[DFT-PBEsol] V2NbTaO10 (space group P4), +2.4% [001] uniaxial strain: V/N = 13.4 Å3/atom
[DFT-PBEsol] TiIrCoRuSi8 (space group Pmm2): ΔE_f = -0.46 eV per atom
[MACE-MPA-0 (machine-learned potential)] B2NP (space group P-4m2) (remark: doubtful: it relaxed to a cell whose proportions differ from the given one's by over 8%): bulk modulus B = 167 GPa
[PET-OMat-S (machine-learned potential)] Cu2MnZr (space group P4mm): ΔE_f = 0.03 eV per atom